1. tetragonal Sc4SbTe3 (100) [I4/mmm], top layer Sc4SbTe3, then Sc4SbTe3: r2SCAN+rVV10 work function Φ 3.27 eV
2. Li2Pt(IO3)6 [P3], Li on Pt's site: DFT-HSE06 (remark: further charges may be stable) transition level ε(−1/−3) measured from the VBM 1.25 eV, transition level ε(−1/−3) measured down from the CBM 2.29 eV